DFT results

4H-SiC, complex of C-site Cl and Si-site Ga, 4H polytype, q = +1, S = 1/2, C(h)–Si(h) pair, ≈Cs point group
functional: DD-PBE0 on HSE06 geometries
spin population summed over all C atoms: 0.29 electrons
spin population summed over all Cl atoms: 0.02 electrons
spin population summed over all Ga atoms: 0.00 electrons
spin population summed over all Si atoms: 0.69 electrons